Simulation summary

| compound | space group | system | functional | remark | result | experiment |
|---|---|---|---|---|---|---|
| NbMoSe4 | #51 | Fe substituting for Nb, x_Fe = 25% | PBEsol | - | density of states N(E) averaged over approximately EF ± 0.4 eV 0.442 states/eV per atom; spin polarization near the Fermi level 13.06 %; net spin magnetisation per cell 0.654 μB; highest spin magnetic moment among all atomic sites 0.931 μB | - |
| ScVTa2O8 | Imm2 | - | PBEsol | doubtful | density of states N(E) averaged over approximately EF ± 0.4 eV 0.276 states/eV per atom; spin polarization near the Fermi level 99.19 % | - |
| SnPtSe4 | #10 | nanosheet, 1L | rVV10 | - | EA 4.84 eV | - |
| LaNiZn | #157 | Fe substituting for Ni (6-fold site), 1 in every 9 substituted | PET-OMat-S (machine-learned potential) | - | ΔE_sub 1.26 eV | - |
| Mg17La2 | #194 | - | PET-OMAD-S (machine-learned potential) | - | formation enthalpy -0.04 eV/atom | - |
| Cd3ZnTe2Se2 | #35 | - | GLLB-SC | - | conduction-band effective mass 0.10 m_e | - |
| ScInN2 | #10 | neutral missing In atom (site 1 of 2), 24-atom simulation cell | HSE06 | - | computed maximum gap around the Fermi energy 1.645 eV; computed highest occupied to lowest unoccupied eigenvalue gap 0.000 eV; net spin magnetisation per cell 2.999 μB; highest spin magnetic moment among all atomic sites 0.393 μB | - |
| Sn2Si3C2Ge3 | #160 | - | vdW-DF-C09 | doubtful: it includes the strain energy of another functional's geometry | formation enthalpy 0.50 eV/atom | - |
| zinc blende aluminum phosphide | #216 | - | PBE0@PBE | - | computed VBM–CBM gap 2.91 eV | band gap = 2.45 eV (300 K) |
| alpha-quartz silica(0001) surface | #154 | 7.3 Å thick film | PBEsol | - | valence band maximum below the vacuum level 8.50 eV | SiO2 (amorphous): ionisation energy = 9.4 eV |
| matlockite-type SrFI | - | - | PBE+D3 | - | conduction-band effective mass 0.42 m_e | - |
| Co2CuAl | #15 | - | PBEsol | - | shortest interatomic distance 2.443 angstrom | - |
| MgPbO3 | #161 | Ga substituting for Mg, 1 in every 8 substituted | PBEsol | - | computed maximum gap around the Fermi energy 0.867 eV; computed highest occupied to lowest unoccupied eigenvalue gap 0.000 eV | - |
| Bi2OS2 | P4/nmm | sheet, 2 layers | r2SCAN+rVV10 | - | valence band maximum below the vacuum level 5.12 eV | - |
| hcp zinc(0001) surface | #194 | 7.0 Å thick film | revPBE | doubtful: the k-mesh, or the interpolation on it, may be too coarse | density of states N(E) averaged over approximately EF ± 0.2 eV 0.255 states/eV per atom | - |
| Al2AsP | #26 | - | r2SCAN+D3(BJ) | doubtful: it includes the strain energy of another functional's geometry | energy of mixing ΔE_mix (reference states: AlAs and AlP, both in space group P63mc) 3.947 meV per atom | - |
| HfWCN | P3m1 | (11-20) surface, 4.5 Å film | PBEsol | - | computed VBM–CBM gap 0.00 eV | - |
| MoIr | R-3m | (10-10) surface, 6.3 Å film | r2SCAN+rVV10 | - | density of states N(E) averaged over approximately EF ± 0.2 eV 0.982 states/eV per atom | - |
| CoNiGeSi(100) surface | #4 | 4.6 Å thick film | r2SCAN+rVV10 | doubtful: it includes the strain energy of another functional's geometry | surface energy per unit area 1.35 J/m^2 | - |
| ThFe2CSi(100) surface | #63 | 7.7 Å thick film | r2SCAN+rVV10 | - | total magnetic moment per atom 0.39 μB per atom | - |
| FeCo2(001) surface | #63 | 6.1 Å thick film | PBEsol | - | total magnetic moment per atom 1.97 μB per atom | - |
| CoCu2 | #139 | - | SevenNet-l3i5 (machine-learned potential) | - | elastic constant C44 88.49 GPa; isotropic Poisson ratio (VRH) 0.372; polycrystalline P-wave velocity 5.390 km/s; transverse wave speed cT in a polycrystalline solid 2.432 km/s; Debye temperature derived from elastic moduli 360.6 K | - |
| alpha-Mg3Bi2 | P-3m1 | (11-20) surface, 7.0 Å film | HSE03 | doubtful: the step to a band edge, which was taken from another method's bands, may not hold here | computed VBM–CBM gap 0.00 eV | Mg3Bi2 (amorphous): optical gap = 0.42 eV (film, annealed at 200 K, 40.4 at.% Bi, optical absorption) |
| HfZrCN | #160 | - | r2SCAN+rVV10 | - | density of states N(E) averaged over approximately EF ± 0.4 eV 0.216 states/eV per atom | - |
| PbSnSe2(100) surface | #129 | 8.7 Å thick film | LDA | - | computed lowest direct bandgap 0.812 eV | - |
| InAl2Sb3(010) surface | #44 | 6.7 Å thick film | PBE+D3(BJ) | doubtful: it includes the strain energy of another functional's geometry | surface energy per unit area 0.75 J/m^2 | - |
| TiGeO4(010) surface | #65 | 6.5 Å thick film | PBE | - | EA 5.99 eV | - |
| IrCoSi4 | #166 | - | PBEsol | - | formation enthalpy -0.55 eV/atom | - |
| Ti2AgCu | P4mm | Nb substituting for Ti (next to 2 Ag, 4 Cu and 8 Ti), 1 in 16 | PBEsol | - | a 3.163 angstrom; length of lattice vector c 6.067 angstrom; average distance from the impurity site to the 14 nearest atoms 2.890 angstrom; relative variation of the volume per atom 0.387 % | - |
| 2H-WSSe | P63mc | - | r2SCAN+rVV10 | - | harmonic mean of the directional hole effective masses 0.740 m_e | - |
| LaTiSi2 | Pmc21 | - | PET-MAD-S 1.6 (machine-learned potential) | - | formation enthalpy -0.54 eV/atom | - |
| Ir4Al3Ga | #229 | - | PBE | doubtful: it includes the strain energy of another functional's geometry | energy of mixing ΔE_mix (reference states: IrGa and IrAl, both in space group Pm-3m) 9.457 meV per atom | - |